Task: estimate the r²SCAN result for Ti5Ru(2 0 -1) (#12).
Answer: surface energy 2.25 J/m²

Q: What does r²SCAN give for NaAlSi2N4(1 0 3) (#82) (remark: may be polar)?
A: The surface energy is 1.99 J/m².

Q: What does r²SCAN give for ordered Cu2Te2.5S0.5(0 1 1) (#59)?
A: The surface energy is 0.25 J/m².

Q: What does r²SCAN give for ordered Mg0.75Cd0.25Te(1 1 0) (#215)?
A: The surface energy is 0.36 J/m².

Task: estimate the r²SCAN result for K4RuO5(0 0 1) (#5).
Answer: surface energy 0.38 J/m²

Task: estimate the r2SCAN+rVV10 result for Zn2SiTe4(1 1 0) (#82).
Answer: surface energy 0.68 J/m²

Q: What does r²SCAN give for D023 MnPd3(1 1 4) (#139)?
A: The surface energy is 1.51 J/m².

Task: estimate the r²SCAN result for the (010) surface of TaZnAl (Amm2).
Answer: surface energy 2.10 J/m²